Calculated properties

zinc-blende indium monoantimonide (F4̄3m, no. 216) was studied in LDA+U, where its theoretical electronic gap between occupied and empty levels equals 0.000 eV.
Br substituting for Se in HfGeSe (P4/nmm) (1 in 16) was studied in r2SCAN+D3(BJ), where its theoretical electronic gap between occupied and empty levels equals 0.000 eV.
Within r²SCAN, neutral Bi on the In site (Bi_{In}) in BiHInRb (R3m, no. 160) (supercell size: 32 atoms) is found to have a theoretical electronic gap between occupied and empty levels of 0.000 eV.
Within DD-r2SCANH, a substitutional P impurity at the S site (P_{S}) (site 2 of 2) in Ca₅S₆Sr (C2/m, no. 12) (1 of 24 replaced) is found to have a theoretical electronic gap between occupied and empty levels of 2.137 eV, a total spin magnetic moment of the cell of 1 μ_B and a largest local spin magnetic moment μ_spin of 0.625 μ_B.
A substitutional S impurity at the Cl site (S_{Cl}) (4-fold site) in KCdCl₃ (potassium trichlorocadmate) (Imma, no. 74) (1 of 18 replaced) was studied in r2SCAN+D3(BJ)-ATM, where its theoretical electronic gap between occupied and empty levels equals 1.066 eV.
A substitutional Pb impurity at the Sn site (Pb_{Sn}) in rock-salt stannous selenide (Fm3̄m, no. 225) (1 of 16 replaced) was studied in TM, where its theoretical electronic gap between occupied and empty levels equals 0.000 eV.
A substitutional Cl impurity at the S site (Cl_{S}) (next to 1 Cu, 1 Hf and 2 Sc) in CuHfS₄Sc (Imma, no. 74) (1 of 16 replaced) was studied in MS-PBEl, where its theoretical electronic gap between occupied and empty levels equals 0.000 eV.
Within GFN1-xTB (tight binding), a substitutional Sn impurity at the Al site (Sn_{Al}) in Al₂B₅N₇ (C2, no. 5) (1 of 6 replaced) is found to have a theoretical electronic gap between occupied and empty levels of 0.000 eV.
Ba₂O₉V₃ (P2₁, no. 4) was studied in HSE, where its theoretical electronic gap between occupied and empty levels equals 2.886 eV.
A neutral O vacancy defect (Vac_{O}) in IrO₄Rb₄ (I4/m, no. 87) (supercell size: 36 atoms) was studied in HSE (remark: not the ground state), where its theoretical electronic gap between occupied and empty levels equals 0.412 eV, its total spin magnetic moment of the cell equals 8 μ_B and its largest local spin magnetic moment μ_spin equals 1.435 μ_B.
Sc substituting for Hf in HfTiSe4 (P-3m1) (1 in 6) was studied in HSE06+D3(BJ), where its theoretical electronic gap between occupied and empty levels equals 0.000 eV.
Within TASK, Cd substituting for Tl in Tl2PdCl3Br (Amm2) (1 in 8) is found to have a theoretical electronic gap between occupied and empty levels of 0.000 eV.
Within DFT-LDA, a neutral Zn vacancy in K2ZnPo2 (Ibam) (30-atom cell) is found to have a theoretical electronic gap between occupied and empty levels of 0.316 eV.
Within SCAN+rVV10, a substitutional Ga impurity at the Sn site (Ga_{Sn}) (site 4 of 4) in ordered Sn₀.₈Ge₀.₂S₀.₈Se₁.₂ (P1, no. 1) (1 of 8 replaced) is found to have a theoretical electronic gap between occupied and empty levels of 0.000 eV.
Within GFN1-xTB (tight binding), SnGe12Si3 (P3m1) is found to have a theoretical electronic gap between occupied and empty levels of 0.000 eV.
A substitutional La impurity at the Ca site (La_{Ca}) in antiperovskite Ca₃OSn (1 of 21 replaced) was studied in HSE, where its theoretical electronic gap between occupied and empty levels equals 0.000 eV.
Within r2SCAN+rVV10, Cl substituting for Te (next to 3 As and 3 Sn) in Sn2As2Te5 (P-3m1) (1 in 20) (remark: doubtful: the moment doesn't fit the electron count, so bands are partly filled on this k-mesh) is found to have a theoretical electronic gap between occupied and empty levels of 0.000 eV.
A substitutional Zn impurity at the Au site (Zn_{Au}) (4-fold site) in AuH₃K (I4/mmm, no. 139) (1 of 8 replaced) was studied in r²SCAN, where its theoretical electronic gap between occupied and empty levels equals 0.000 eV.
A neutral P vacancy defect (Vac_{P}) (site 3 of 7) in Al₄Ga₄NP₇ (Cm, no. 8) (supercell size: 32 atoms) was studied in GGA-PBEsol, where its theoretical electronic gap between occupied and empty levels equals 0.000 eV.
Within GGA-PBEsol, a substitutional Se impurity at the As site (Se_{As}) (site 2 of 6) in As₆Ga₃In₄Sb (Cm, no. 8) (1 of 18 replaced) is found to have a theoretical electronic gap between occupied and empty levels of 0.000 eV.
A neutral Te vacancy (site 7 of 7) in CdHg6Te7 (Cm) (42-atom cell) was studied in HSE, where its theoretical electronic gap between occupied and empty levels equals 0.128 eV.
Within BLYP, Fe substituting for Mo (next to 4 Mo and 4 W) in WMo3 (Fm-3m) (4.17% Fe) (remark: doubtful: the moment doesn't fit the electron count, so bands are partly filled on this k-mesh) is found to have a theoretical electronic gap between occupied and empty levels of 0.000 eV.
A substitutional Cl impurity at the O site (Cl_{O}) (next to 1 Ca, 1 Te and 1 Zr) in CaO₈TeZr₂ (Cmmm, no. 65) (1 of 16 replaced) was studied in HSE, where its theoretical electronic gap between occupied and empty levels equals 0.000 eV.
Within ωB97X, a substitutional H impurity at the O site (H_{O}) (site 1 of 3) in Bi₂O₆S (C2/c, no. 15) (4.17% H doping) is found to have a theoretical electronic gap between occupied and empty levels of 6.005 eV, a total spin magnetic moment of the cell of 1 μ_B and a largest local spin magnetic moment μ_spin of 0.462 μ_B.